Simulation summary

- monoclinic ZnCd3S3Te in Pm, monoclinic, biaxially strained by +1% in the (010) plane: PBEsol lowest zone-center optical phonon frequency (negative if imaginary) 42.06 cm^-1
- hexagonal Pd2Ge in P-62m, +3% biaxial strain in the (0001) plane: HSE06 lowest zone-center optical phonon frequency (negative if imaginary) 55.20 cm^-1
- monoclinic InAlK2O4 in P2/m, monoclinic, in the K2ScInO4 lattice: r2SCAN+D3(BJ) lowest zone-center optical phonon frequency (negative if imaginary) -60.21 cm^-1, direction-averaged optical dielectric constant 3.407, zero-frequency electronic refractive index (directional average) 1.846
- cubic CoMn2Ge in F-43m, cubic, shear strain of +4.5% between the [110] and [001] directions: HSE06 (remark: doubtful: the run may have ended in a false, metastable or unconverged electronic or spin state) lowest zone-center optical phonon frequency (negative if imaginary) 125.9 cm^-1
- trigonal Co2CaO6 in P-31m, trigonal, uniaxial strain ∥ [11-20]: +1.5%: PBEsol lowest zone-center optical phonon frequency (negative if imaginary) 176.3 cm^-1
- rhombohedral GeSb2SeTe3 in R3m, rhombohedral: LDA lowest zone-center optical phonon frequency (negative if imaginary) 41.62 cm^-1
- hexagonal LuRbS2 in P6_3/mmc, hexagonal, in the RbScS2 lattice: PBEsol lowest zone-center optical phonon frequency (negative if imaginary) 43.36 cm^-1, direction-averaged optical dielectric constant 5.483, zero-frequency electronic refractive index (directional average) 2.342, birefringence (ne − no) -0.241
- hexagonal SnLu2 in P6_3/mmc, hexagonal: PBEsol lowest zone-center optical phonon frequency (negative if imaginary) 53.88 cm^-1
- cubic SnInSb in F-43m, cubic, in the InSnBi lattice: PET-OMat-S (machine-learned potential) lowest zone-center optical phonon frequency (negative if imaginary) 51.46 cm^-1
- tetragonal CoAgCuBr4 in I-4, tetragonal, uniaxial strain ∥ [110]: +3%: r2SCAN lowest zone-center optical phonon frequency (negative if imaginary) 34.74 cm^-1
- monoclinic GaAlIn4N6 in Pm, monoclinic, uniaxial strain ∥ [100]: +2%, transverse dimensions constant: PET-OMat-S (machine-learned potential) lowest zone-center optical phonon frequency (negative if imaginary) 81.55 cm^-1
- tetragonal AlW4Ge in I422, tetragonal: HSE06 lowest zone-center optical phonon frequency (negative if imaginary) 85.47 cm^-1